DFT results

HSE06 (partly with r²SCAN force constants) + T-matrix and Boltzmann transport gives a Fe_{Ga} center in beta-gallium oxide (#12) (octahedral Ga site, charge +2, 3 unpaired electrons, no free-carrier scattering, 1e20 defects/cm³, averaged over directions) (remark: the same calculation in r2SCAN missed its lab check on dopants that give free carriers; leaves out scattering by the defect's spin or reorientation; the change in the bonds probably reaches beyond the atoms calculated) a lattice thermal conductivity at 300 K (with only the defect's mass change) of 16.2 W/(m K). r²SCAN + T-matrix and Boltzmann transport predicts that a Mg_{Zn} center in indium gallium zinc oxide (#160) (ordered model, neutral, 1e20 defects/cm³) (remark: this method missed its lab check; the real, disordered material conducts heat much less well) has a lattice thermal conductivity at 300 K (perpendicular to c) of 25.5 W/(m K) and a lattice thermal conductivity at 300 K (along c) of 19.1 W/(m K). HSE06 (partly with r²SCAN force constants) + T-matrix and Boltzmann transport gives a Na_{Al} center in aluminum nitride (charge -2, no free-carrier scattering, 1e20 defects/cm³, averaged over directions) (remark: the same calculation in r2SCAN missed its lab check on dopants that give free carriers) a lattice thermal conductivity at 300 K (with only the defect's mass change) of 335 W/(m K). HSE06 (partly with r²SCAN force constants) + T-matrix and Boltzmann transport gives C on Si's site in β-Si3N4 (P63/m) (charge -2, C relaxed off the site, no free-carrier scattering, 1e20 defects/cm³, averaged over directions) (remark: the same calculation in r2SCAN missed its lab check on dopants that give free carriers; this method makes the pure crystal's conductivity far too high) a lattice thermal conductivity at 300 K (with only the defect's mass change) of 183 W/(m K). r²SCAN + T-matrix and Boltzmann transport predicts that an As_{B} center in boron nitride (#216) (charge +2, no free-carrier scattering, 1e20 defects/cm³) (remark: this method missed its lab check on dopants that give free carriers; the defect's scattering is probably a little low) has a lattice thermal conductivity at 300 K (with only the defect's force-constant change) of 634 W/(m K). PBEsol (partly with r²SCAN force constants) + T-matrix and Boltzmann transport predicts that a Zn_{i} center in magnesium oxide (charge +2, no free-carrier scattering, 1e20 defects/cm³) (remark: the same calculation in r2SCAN missed its lab check on dopants that give free carriers; the defect's scattering is probably a little low) has a lattice thermal conductivity at 300 K (with only the defect's force-constant change, as if it had no mass) of 32.1 W/(m K). r²SCAN + T-matrix and Boltzmann transport predicts that a vanadium atom occupying a Si lattice site in β-silicon carbide (charge +1, no free-carrier scattering, 1e20 defects/cm³) (remark: this method missed its lab check on dopants that give free carriers; the defect's scattering is probably a little low; may not be converged in the phonon mesh) has a lattice thermal conductivity at 300 K (free paths limited by boundaries to 20 nm) of 30.8 W/(m K), a lattice thermal conductivity at 300 K (free paths limited by boundaries to 100 nm) of 70.6 W/(m K) and a lattice thermal conductivity at 300 K (free paths limited by boundaries to 1000 nm) of 136 W/(m K). HSE06 (partly with r²SCAN force constants) + T-matrix and Boltzmann transport predicts that Si on Sb's site in zinc-blende GaSb (F-43m) (charge -1, no free-carrier scattering) (remark: the same calculation in r2SCAN missed its lab check on dopants that give free carriers; the defect's scattering is probably a little low) has a lattice thermal conductivity at 300 K (1e17 defects/cm³) of 40.8 W/(m K), a lattice thermal conductivity at 300 K (1e18 defects/cm³) of 40.6 W/(m K), a lattice thermal conductivity at 300 K (1e19 defects/cm³) of 39.1 W/(m K), a lattice thermal conductivity at 300 K (1e20 defects/cm³) of 29.8 W/(m K) and a lattice thermal conductivity at 300 K (1e21 defects/cm³) of 12.9 W/(m K). r²SCAN + T-matrix and Boltzmann transport gives an In_{C} center in carbon (#227) (charge +1, 2 unpaired electrons, no free-carrier scattering, 1e20 defects/cm³) (remark: this method missed its lab check on dopants that give free carriers; leaves out scattering by the defect's spin or reorientation; rough, as its spin state depends on the k-points) a lattice thermal conductivity at 300 K (free paths limited by boundaries to 20 nm) of 57.2 W/(m K), a lattice thermal conductivity at 300 K (free paths limited by boundaries to 100 nm) of 135 W/(m K) and a lattice thermal conductivity at 300 K (free paths limited by boundaries to 1000 nm) of 218 W/(m K). r²SCAN + T-matrix and Boltzmann transport gives a Zn_{i} center in silicon (charge +1, 1 unpaired electron, no free-carrier scattering) (remark: this method missed its lab check on dopants that give free carriers; leaves out scattering by the defect's spin or reorientation) a lattice thermal conductivity at 300 K (1e17 defects/cm³) of 164 W/(m K), a lattice thermal conductivity at 300 K (1e18 defects/cm³) of 159 W/(m K), a lattice thermal conductivity at 300 K (1e19 defects/cm³) of 134 W/(m K), a lattice thermal conductivity at 300 K (1e20 defects/cm³) of 77.4 W/(m K) and a lattice thermal conductivity at 300 K (1e21 defects/cm³) of 28.9 W/(m K). PBEsol (partly with r²SCAN force constants) + T-matrix and Boltzmann transport predicts that Cu on In's site in bixbyite In2O3 (Ia-3) (S6-symmetric In site, charge +2, no free-carrier scattering, 1e20 defects/cm³) (remark: the same calculation in r2SCAN missed its lab check on dopants that give free carriers; the defect's scattering is probably a little low; sensitive to a small gap between the defect's levels) has a lattice thermal conductivity at 300 K (with only the defect's force-constant change) of 11.7 W/(m K). PBEsol (partly with r²SCAN force constants) + T-matrix and Boltzmann transport predicts that a Zn_{i} center in cubic boron arsenide (#216) (charge +2, no free-carrier scattering, 1e20 defects/cm³) (remark: the same calculation in r2SCAN missed its lab check on dopants that give free carriers) has a lattice thermal conductivity at 300 K (free paths limited by boundaries to 20 nm) of 16.3 W/(m K), a lattice thermal conductivity at 300 K (free paths limited by boundaries to 100 nm) of 37.5 W/(m K) and a lattice thermal conductivity at 300 K (free paths limited by boundaries to 1000 nm) of 68.7 W/(m K). r²SCAN + T-matrix and Boltzmann transport gives Ge on P's site in zinc-blende InP (F-43m) (charge -1, no free-carrier scattering) (remark: this method missed its lab check on dopants that give free carriers; the defect's scattering is probably a little low) a lattice thermal conductivity at 300 K (1e17 defects/cm³) of 64.1 W/(m K), a lattice thermal conductivity at 300 K (1e18 defects/cm³) of 63.2 W/(m K), a lattice thermal conductivity at 300 K (1e19 defects/cm³) of 56.5 W/(m K), a lattice thermal conductivity at 300 K (1e20 defects/cm³) of 36.2 W/(m K) and a lattice thermal conductivity at 300 K (1e21 defects/cm³) of 18.8 W/(m K). PBEsol (partly with r²SCAN force constants) + T-matrix and Boltzmann transport predicts that a Fe_{Ga} center in gallium arsenide (neutral, 5 unpaired electrons, 1e20 defects/cm³) (remark: the same calculation in r2SCAN missed its lab check; leaves out scattering by the defect's spin or reorientation; the change in the bonds probably reaches beyond the atoms calculated) has a lattice thermal conductivity at 300 K (free paths limited by boundaries to 20 nm) of 5.56 W/(m K), a lattice thermal conductivity at 300 K (free paths limited by boundaries to 100 nm) of 11.5 W/(m K) and a lattice thermal conductivity at 300 K (free paths limited by boundaries to 1000 nm) of 20.8 W/(m K). PBEsol (partly with r²SCAN force constants) + T-matrix and Boltzmann transport gives a Mg_{Ge} center in zinc-blende Ge0.5Si0.5 (#216) (ordered model, neutral, 2 unpaired electrons) (remark: the same calculation in r2SCAN missed its lab check; leaves out scattering by the defect's spin or reorientation; the change in the bonds probably reaches beyond the atoms calculated; rough, as its electronic state depends on the k-points; the real, disordered material conducts heat much less well) a lattice thermal conductivity at 300 K (1e17 defects/cm³) of 108 W/(m K), a lattice thermal conductivity at 300 K (1e18 defects/cm³) of 104 W/(m K), a lattice thermal conductivity at 300 K (1e19 defects/cm³) of 80.5 W/(m K), a lattice thermal conductivity at 300 K (1e20 defects/cm³) of 38.9 W/(m K) and a lattice thermal conductivity at 300 K (1e21 defects/cm³) of 13.3 W/(m K). PBEsol (partly with r²SCAN force constants) + T-matrix and Boltzmann transport gives a S_{N} center in gallium nitride (charge +1, no free-carrier scattering, 1e20 defects/cm³, averaged over directions) (remark: the same calculation in r2SCAN missed its lab check on dopants that give free carriers; the defect's scattering is probably a little low) a lattice thermal conductivity at 300 K (with only the defect's force-constant change) of 156 W/(m K).